With r2SCAN+SOC, we obtain for neutral V_{Cd} in SnCdPb2Te4 (space group P4mm, no. 99) (32-site supercell, all Δμ = 0 relative to the elemental phases) (remark: doubtful: it includes the strain energy of another functional's geometry) a formation energy of 1.24 eV.

Calculations on Ga3Pt2La2Ge3 (space group C2, no. 5) with SevenNet-l3i5 (machine-learned potential) yield a formation energy of -0.81 eV/atom.